According to LAK + Boltzmann transport with a constant relaxation time, Rh3ScC in Pm-3m (after r2SCAN structural relaxation) (remark: the same calculation in r2SCAN missed its lab check on Hall coefficients for a constant mean free path; its Fermi surface is small, so slight doping could change this greatly) has an ordinary Hall effect (OHE) coefficient at 295 K (weak field, negative for electrons) of 150 ×10⁻¹⁰ m³/C.

According to r2SCAN + spin-orbit coupling + Boltzmann transport with a constant relaxation time, Pt3O4 in Pm-3n (r2SCAN structure) (remark: the same calculation in r2SCAN missed its lab check on Hall coefficients for a constant mean free path) has an ordinary Hall effect (OHE) coefficient at 295 K (weak field, negative for electrons) of 3.75 ×10⁻¹⁰ m³/C.

At the PBEsol + Boltzmann transport with a constant relaxation time level, fluorite-type CoSi2 in Fm-3m (r2SCAN structure) (remark: the same calculation in r2SCAN missed its lab check on Hall coefficients for a constant mean free path) shows an ordinary Hall effect (OHE) coefficient at 295 K (weak field, negative for electrons) of 2.30 ×10⁻¹⁰ m³/C.

At the HSE06 + Boltzmann transport with a constant relaxation time level, CoHf2 in Fd-3m (after r2SCAN structural relaxation) (remark: the same calculation in r2SCAN missed its lab check on Hall coefficients for a constant mean free path) shows an ordinary Hall effect (OHE) coefficient at 295 K (weak field, negative for electrons) of -1.55 ×10⁻¹⁰ m³/C.